{"compound": "As1 Se3 Tl3", "space_group": "No. 160", "method": "DFT-PBEsol", "remark": "doubtful: the gap is so narrow that the bands may be inverted", "average electron effective mass [m0]": 0.22}
{"compound": "Al2 Nb1 O8 Ta1", "space_group": "No. 8", "method": "DFT-PBE", "average electron effective mass [m0]": 1.48}
{"compound": "La1 O7 Sc1 Si2", "space_group": "No. 5", "system": "at 16 GPa", "method": "DFT-PBE", "average electron effective mass [m0]": 2.21}
{"compound": "Mg2 O5 Zn3", "space_group": "No. 44", "system": "-4.5% uniaxial strain along [100]", "method": "DFT-PBEsol", "average electron effective mass [m0]": 0.24}
{"compound": "Hf3 O8 Zr1", "space_group": "No. 115", "system": "-1.2% biaxial strain in the (001) plane", "method": "DFT (LDA)", "average electron effective mass [m0]": 0.92}
{"compound": "Al2 Ga3 In1 N6", "space_group": "No. 8", "system": "-1.5% biaxial strain in the (001) plane", "method": "DFT (LDA)", "average electron effective mass [m0]": 0.23}
{"compound": "Mo1 Se8 W3", "space_group": "No. 187", "method": "GFN1-xTB (tight binding)", "remark": "doubtful", "average electron effective mass [m0]": 0.93}
{"compound": "O1 Sn1", "system": "two-dimensional structure, +1% uniaxial strain in its plane, at right angles to a shortest lattice vector", "method": "WC", "average electron effective mass [m0]": 0.43}
{"compound": "ScGa2Al3N6", "space_group": "P3m1", "method": "DFT-PBEsol", "average electron effective mass [m0]": 0.98}
{"compound": "S1 Te3 Zn4", "space_group": "No. 215", "system": "-1.6% biaxial strain in the (001) plane", "method": "rSCAN", "average electron effective mass [m0]": 0.26}
{"compound": "Be2 F6 Zn1", "space_group": "No. 21", "system": "+2.4% biaxial strain in the (001) plane, other dimensions held", "method": "DFT-PBEsol", "average electron effective mass [m0]": 0.81}
{"compound": "S1 Se1 Sn1", "system": "two-dimensional structure, -2.4% uniaxial strain along a shortest lattice vector", "method": "DFT-r2SCAN", "average electron effective mass [m0]": 0.34}